4H-SiC [P63mc], W on Si's site, 4H polytype, charge 0, spin 1, on the quasi-cubic site of Si, about C3v symmetry
functional: DFT-HSE06
net unpaired spin on all carbon atoms combined: 0.29 electrons
net unpaired spin on all silicon atoms combined: 0.30 electrons
net unpaired spin on all tungsten atoms combined: 1.41 electrons

α-quartz SiO2 [P3221], C on O's site next to Ga on Si's site, charge 0, spin 1/2, about C1 symmetry
functional: r2SCAN on HSE06 geometries
net unpaired spin on all carbon atoms combined: 0.76 electrons
net unpaired spin on all gallium atoms combined: 0.00 electrons
net unpaired spin on all oxygen atoms combined: 0.20 electrons
net unpaired spin on all silicon atoms combined: 0.04 electrons

C [Fd-3m], F on C's site, charge -1, spin 1, about C3v symmetry
functional: DD-PBE0 on HSE06 geometries
net unpaired spin on all carbon atoms combined: 1.87 electrons
net unpaired spin on all fluorine atoms combined: 0.13 electrons